First-principles data

We ran DFT-r2SCAN on BiSnGa4 in F-43m and found that its mean net atomic charge of Ga from Bader analysis is -0.05 e, its mean net atomic charge of Sn from Bader analysis is 0.13 e and its mean net atomic charge of Bi from Bader analysis is 0.06 e.
When AuPdCaBa in R3m is calculated with DFT-r2SCAN, the mean net atomic charge of Ba from Bader analysis is 1.22 e, the mean net atomic charge of Ca from Bader analysis is 1.32 e, the mean net atomic charge of Pd from Bader analysis is -1.28 e and the mean net atomic charge of Au from Bader analysis is -1.27 e.
We ran DFT-r2SCAN on La3Ru2Ga4 in C2/m and found that its mean net atomic charge of La from Bader analysis is 1.35 e, its mean net atomic charge of Ru from Bader analysis is -1.00 e and its mean net atomic charge of Ga from Bader analysis is -0.51 e.
We ran r2SCAN+U on CeLi2RbBr6 in R-3 and found that its mean net atomic charge of Rb from Bader analysis is 0.88 e, its mean net atomic charge of Li from Bader analysis is 0.92 e, its mean net atomic charge of Ce from Bader analysis is 2.00 e and its mean net atomic charge of Br from Bader analysis is -0.79 e.